Ta2Ru3Pd3 (space group No. 47) was studied in r2SCAN meta-GGA, where its Ta 5d partial density of states at the Fermi level per eV per Ta atom equals 0.30, its Ru 4d partial density of states at the Fermi level per eV per Ru atom equals 0.89 and its Pd 4d partial density of states at the Fermi level per eV per Pd atom equals 0.36.